Calculated properties

With harmonic transition-state theory on optB88-vdW//rev-vdW-DF2, we obtain for the reaction CCCCO* → CCC* + CO* on Ru(10-11) (remark: the same calculation in rev-vdW-DF2 missed its lab check on barriers) a base-10 logarithm of the forward reaction rate constant in s⁻¹ at 200 °C of 9.6, a base-10 logarithm of the forward reaction rate constant in s⁻¹ at 300 °C of 10.2, a base-10 logarithm of the forward reaction rate constant in s⁻¹ at 400 °C of 10.7 and a log10 of the reverse rate coefficient in s⁻¹ per surface site at 300 °C, for unit coverages of the reacting species of 3.0.
With harmonic transition-state theory on RPBE//rev-vdW-DF2, we obtain for the reaction CHCHCHCHCH* + O* → CHCHCCHCH* + OH* on Mo(110) a log10 of the forward rate constant in s⁻¹ at 200 °C, per site at unit coverages of -1.5, a log10 of the forward rate constant in s⁻¹ at 300 °C, per site at unit coverages of 1.0, a log10 of the forward rate constant in s⁻¹ at 400 °C, per site at unit coverages of 2.8 and a log10 of the reverse rate coefficient in s⁻¹ per surface site at 300 °C, for unit coverages of the reacting species of 6.6.